{"compound": "Cr7W6", "space_group": "No. 166", "method": "PBE", "V/N [Å3/atom]": 14}